Calculated properties

1. cubic NbNi2Sn (Fm-3m): rSCAN density of states within about 0.2 eV of the Fermi energy 0.516 states/eV per atom, mean magnitude of the group velocity on the Fermi surface 4.142 10⁵ m/s
2. cubic Fe7Pt (Im-3m): EAM (force field) VRH shear modulus G 87.79 GPa, VRH Young's modulus 230.6 GPa, elastic constant C11 272.8 GPa, elastic constant C12 172.7 GPa, elastic constant C44 127.9 GPa, ν_H 0.314